Computed values

Task: estimate the LC-ωPBE-D3(BJ)/SMD//B3LYP-D4 result for the aqueous cleavage of the Si-Si bond of Si(OH)-Si at a corner of a ten-atom cage cut from silicon and capped with H, as on a (111) face (a cluster model of silicon) by OH⁻ (3 further explicit waters, etchant at 1 mol/L, direct path with no adduct) (remark: this method missed its lab check).
Answer: Gibbs free energy of the reactant complex relative to the separated reactants at 25 °C -15.1 kJ/mol, first-step activation free energy measured from the separated reactants (Si–O formation with Si–Si scission and H transfer, 25 °C) 72.7 kJ/mol, Gibbs energy with respect to the infinitely separated reactants of the intermediate with the bond cleaved and a new group attached to the centre at 25 °C 30.0 kJ/mol, ΔG‡(TS2, H transfer) measured from the separated reactants at 25 °C 33.4 kJ/mol and ΔG_PC relative to isolated reactants (T = 25 °C) -63.6 kJ/mol

Task: estimate the r²SCAN-D4/SMD//B3LYP-D4 result for Si–Si bond rupture in aqueous medium with F⁻ as the etching species (silicon represented by the cluster Si(OH)3–SiH2OH) (3 extra explicit H2O, [etchant] = 1 M, associative pathway) (remark: this method missed its lab check).
Answer: Gibbs free energy of the reactant complex relative to the separated reactants at 25 °C -3.9 kJ/mol, G_rel of the 1st TS (forming Si–F bond, 25 °C, zero at separated reactants) 28.3 kJ/mol, ΔG(INT1, adduct) at 25 °C relative to separated reactants 17.1 kJ/mol, G_rel of the second TS (Si–Si bond rupture, 25 °C, zero at the isolated reactants) 56.2 kJ/mol, Gibbs energy of the 2nd intermediate with respect to the infinitely separated reactants at 25 °C (bond ruptured, new group attached to the centre) 25.3 kJ/mol and Gibbs free energy of TS3 (H transfer) relative to the separated reactants at 25 °C 20.1 kJ/mol

Q: What does ωB97M-V/SMD//B3LYP-D4 give for Ga2O3 etching in water (cluster Ga(OH)2(H2O)-OGa(OH)2(H2O), Ga-O bond broken by 2 HF) (pathway with the new ligand coordinating to the metal first, 3 additional explicit waters, preformed etchant complex at 1 mol/L) (remark: this method missed its lab check; includes the metal's uptake of water; the metal may hold too few waters; forms with a further bridge, which can be much lower, were left out)?
A: The Gibbs free energy of the reactant complex relative to the separated reactants at 25 °C is -14.0 kJ/mol, the G_rel of the 1st TS (forming Ga–F bond, 25 °C, zero at separated reactants) is 4.3 kJ/mol, the G(first intermediate) − G(separated reactants) at 25 °C (intermediate with the bond intact and a new non-water group on the metal) is -36.8 kJ/mol, the relative free energy of TS2 at 25 °C (Ga-F bond formation, separated reactants taken as zero) is -10.8 kJ/mol, the G_rel of intermediate 2 after coordination of a new non-water ligand to the metal and before bond cleavage (25 °C, reference: separated reactants) is -71.9 kJ/mol and the relative Gibbs energy of TS3 (Ga-O scission, 25 °C, separated reactants = 0) is -23.5 kJ/mol.

Q: What does LC-ωPBE-D3(BJ)/SMD//B3LYP-D4 give for the aqueous cleavage of the Si-Si bond of SiH2(OH)-SiH3 (a cluster model of silicon) by water (3 further explicit waters, in pure water, direct path with no adduct) (remark: this method missed its lab check)?
A: The Gibbs free energy of the reactant complex relative to the separated reactants at 25 °C is 13.5 kJ/mol, the first-step activation free energy measured from the separated reactants (Si–O formation with Si–Si scission and H transfer, 25 °C) is 117.7 kJ/mol, the Gibbs energy with respect to the infinitely separated reactants of the intermediate with the bond cleaved and a new group attached to the centre at 25 °C is 95.5 kJ/mol and the ΔG_PC relative to isolated reactants (T = 25 °C) is -82.2 kJ/mol.

Q: What does r²SCAN-D4/SMD//B3LYP-D4 give for aqueous-phase scission of the indium–arsenic bond in In(OH)2(H2O)-AsH2 (a molecular model for InAs) by HF (3 additional explicit water molecules, 1 M etchant, pathway in which the metal first binds the incoming group) (remark: this method missed its lab check; includes the metal's uptake of water; the metal may hold too few waters)?
A: The Gibbs free energy of the reactant complex relative to the separated reactants at 25 °C is -31.1 kJ/mol, the G(first intermediate) − G(separated reactants) at 25 °C (intermediate with the bond intact and a new non-water group on the metal) is -12.9 kJ/mol, the Gibbs free energy of TS2 (3 H transfers) relative to the separated reactants at 25 °C is 46.2 kJ/mol, the G_rel of intermediate 2 after coordination of a new non-water ligand to the metal and before bond cleavage (25 °C, reference: separated reactants) is 10.2 kJ/mol, the relative Gibbs energy of TS3 (In-As scission, 25 °C, separated reactants = 0) is 30.1 kJ/mol and the ΔG_PC relative to isolated reactants (T = 25 °C) is 13.7 kJ/mol.

Q: What does ωB97M-V/SMD//B3LYP-D4 give for SiO2 etching in water (cluster SiF3-OSiH3, Si-O bond broken by 2 HF) (with 3 extra water molecules treated explicitly, 1 mol L⁻¹ preassembled etchant, via an associative pathway) (remark: this method missed its lab check)?
A: The Gibbs free energy of the reactant complex relative to the separated reactants at 25 °C is 23.5 kJ/mol, the G(TS1) − G(separated reactants) for Si–F bond formation with H transfer at 25 °C is 28.5 kJ/mol, the ΔG(INT1, adduct) at 25 °C relative to separated reactants is 9.1 kJ/mol, the ΔG(isolated reactants → TS2) at 25 °C (Si-F formation and 2 H transfers in TS2) is 25.4 kJ/mol, the Gibbs free energy change from the separated reactants to the second intermediate, an adduct, at 25 °C is -10.8 kJ/mol and the G(TS3, Si-O breaking + H transfer) − G(separated reactants) at 25 °C is 8.5 kJ/mol.

Task: estimate the PBE0-D3(BJ)/SMD//B3LYP-D4 result for the aqueous oxidation of the Si-Si bond of Si(SiH3)(OH)2-SiH3 (a cluster model of silicon) by peracetic acid with HF (3 further explicit waters, etchant at 1 mol/L, its parts already together, multistep oxidation) (remark: this method missed its lab check).
Answer: Gibbs free energy of the reactant complex relative to the separated reactants at 25 °C 8.2 kJ/mol, G(TS1) − G(separated reactants) for Si–O bond formation with H transfer at 25 °C 65.7 kJ/mol, Gibbs energy of the addition intermediate at 25 °C measured from the isolated reactants 57.6 kJ/mol, ΔG‡ of TS2 measured from the separated reactants at 25 °C (Si–O formation with Si–Si and O–O scission and 3 H transfers) 65.5 kJ/mol and ΔG_PC relative to isolated reactants (T = 25 °C) -517.1 kJ/mol

Q: What does ωB97M-V/SMD//B3LYP-D4 give for the aqueous cleavage of the Si-O bond of Si(CH3)2F-OSiH3 (a cluster model of a low-k organosilicate) by HF2⁻ (3 further explicit waters, etchant at 1 mol/L, associative path) (remark: this method missed its lab check)?
A: The Gibbs free energy of the reactant complex relative to the separated reactants at 25 °C is 33.1 kJ/mol, the G_rel of the 1st TS (forming Si–F bond, 25 °C, zero at separated reactants) is 50.8 kJ/mol, the Gibbs energy of the addition intermediate at 25 °C measured from the isolated reactants is 44.8 kJ/mol, the Gibbs energy of the Si–O cleavage/H-transfer transition state TS2 at 25 °C relative to the reactants at infinite separation is 59.3 kJ/mol and the ΔG_PC relative to isolated reactants (T = 25 °C) is 32.0 kJ/mol.

Task: estimate the LC-ωPBE-D3(BJ)/SMD//B3LYP-D4 result for the attack of HF2⁻ in water that cleaves the Al–N bond of [Al(OH)3–NH2]⁻ (an anionic cluster modeling AlN in an alkaline environment) (3 additional explicit water molecules, 1 M etchant, pathway in which the metal first binds the incoming group) (remark: this method missed its lab check; continuum solvation is poor at so high a charge; includes the metal's uptake of water; the metal may hold too few waters).
Answer: Gibbs free energy of the reactant complex relative to the separated reactants at 25 °C -34.3 kJ/mol, G_rel of the 1st TS (forming Al–F bond, 25 °C, zero at separated reactants) -19.0 kJ/mol, relative Gibbs energy ΔG of the intermediate (bond uncleaved, incoming non-water group bound to the metal, 25 °C, separated reactants as zero) -71.7 kJ/mol, ΔG‡(TS2) with respect to the separated reactants for Al–N bond scission at 25 °C -59.5 kJ/mol and ΔG_PC relative to isolated reactants (T = 25 °C) -73.4 kJ/mol

Task: estimate the PBE0-D3(BJ)/SMD//B3LYP-D4 result for Ge-Si bond oxidation in an aqueous medium with HO2⁻ as the oxidant (SiGe represented by a GeH2(SiH3)-SiH3 cluster) (multistep oxidation pathway, [etchant] = 1 M, without additional explicit water) (remark: this method missed its lab check; with so few waters the separated reactants lie too high, so the etchant seems too reactive).
Answer: Gibbs free energy of the reactant complex relative to the separated reactants at 25 °C 25.2 kJ/mol, G_rel of the 1st TS (forming Si–O bond, 25 °C, zero at separated reactants) 30.2 kJ/mol, Gibbs energy of the uncleaved intermediate referenced to infinitely separated reactants at 25 °C -21.6 kJ/mol, Gibbs energy of the second transition state relative to the separated reactants (Ge-O forms, Ge-Si breaks and O-O breaks, 25 °C) 0.3 kJ/mol and ΔG_PC relative to isolated reactants (T = 25 °C) -412.2 kJ/mol

Q: What does LC-ωPBE-D3(BJ)/SMD//B3LYP-D4 give for the aqueous cleavage of the Sn-O bond of Sn(OH)3-OGa(OH)2(H2O) (a cluster model of an oxide of In, Ga, Zn or Sn, such as IGZO or ITO) by oxalic acid (3 further explicit waters, etchant at 1 mol/L, a path on which the metal first binds the new group) (remark: this method missed its lab check; includes the metal's uptake of water; the metal may hold too few waters; forms with a further bridge, which can be much lower, were left out)?
A: The Gibbs free energy of the reactant complex relative to the separated reactants at 25 °C is -39.1 kJ/mol, the G_rel of the 1st TS (forming Sn–O bond, 25 °C, zero at separated reactants) is -34.6 kJ/mol, the G(first intermediate) − G(separated reactants) at 25 °C (intermediate with the bond intact and a new non-water group on the metal) is -81.0 kJ/mol, the relative free energy of TS2 at 25 °C (Sn-O bond formation, separated reactants taken as zero) is -32.0 kJ/mol, the G_rel of intermediate 2 after coordination of a new non-water ligand to the metal and before bond cleavage (25 °C, reference: separated reactants) is -114.2 kJ/mol and the relative Gibbs energy of TS3 (Sn-O scission, 25 °C, separated reactants = 0) is -66.9 kJ/mol.

Task: estimate the DLPNO-CCSD(T)/CBS//B3LYP-D4 plus ωB97M-V/SMD solvation result for the aqueous oxidation of the Si-Si bond of Si(BH3⁻)(SiH3)(OH)-SiH3 (a cluster model of silicon with boron) by HO2⁻ (reactants plus 3 explicit H2O, etchant conc. 1 M, multistep oxidative route) (remark: this method missed its lab check; continuum solvation is poor at so high a charge).
Answer: Gibbs free energy of the reactant complex relative to the separated reactants at 25 °C 15.1 kJ/mol, G_rel of the 1st TS (forming Si–O bond, 25 °C, zero at separated reactants) 42.9 kJ/mol, Gibbs energy of the uncleaved intermediate referenced to infinitely separated reactants at 25 °C 37.5 kJ/mol, G(TS2) − G(separated reactants) at 25 °C (TS2: Si–O formation, Si–Si and O–O cleavage) 53.5 kJ/mol and ΔG_PC relative to isolated reactants (T = 25 °C) -515.5 kJ/mol